compound	system	method	Fe 3d contribution to the orbital from which the electron is removed in vertical ionisation [%]	C 2p contribution to the orbital from which the electron is removed in vertical ionisation [%]	O 2p contribution to the orbital from which the electron is removed in vertical ionisation [%]	C 2s contribution to the orbital from which the electron is removed in vertical ionisation [%]	rms radius of the orbital vacated by ionization without geometry relaxation [angstrom]
gaseous Fe(C2Me2)(CO)4	name: (2-butyne)tetracarbonyliron	ωB97M-V//ωB97X-D3(BJ)	50	33	7	5	1.7